DFT results

An O atom (bonded to 1 Zn at 1.94 Å and 2 Hf at 2.03 to 2.15 Å; 0.1 Å into the amorphous HfO2 from the interface) in a stack of a-HfO$_{2}$ on a-In$_{3}$GaZn$_{2}$O$_{8}$ was studied in HSE06 ΔSCF (remark: atoms' shifts narrowly missed their lab check; one small model of the interface; includes this model's interface dipole), where its O 1s binding energy shift relative to the average inside the amorphous In$_{3}$GaZn$_{2}$O$_{8}$ equals -0.19 eV.
Within HSE06 ΔSCF on r2SCAN geometries, an O atom (neighbours Zn at 1.95 Å (which has 4 O), Zn at 1.98 Å (3 O), In at 2.08 Å (5 O), Zn at 2.23 Å (5 O); 2.74 Å from the defect) at an O vacancy holding one H (charge -1; as H on metal; the missing O was bonded to 2 In, 1 Ga and 1 Zn; nearest metals In at 1.6 Å, In at 2.0 Å, Zn at 2.2 Å, Ga at 3.3 Å and Ga at 3.4 Å) in amorphous InGaZnO$_{4}$ (remark: not checked against measurements; a learned potential made the glass; metals trap two of the electrons, and in HSE06 such forms are almost never as stable as charge +1; without the cell's charged background, about 0.2 eV higher per unit of positive charge) is found to have an O 1s XPS binding energy shift vs. the mean over O atoms in the defect-free film of -0.37 eV.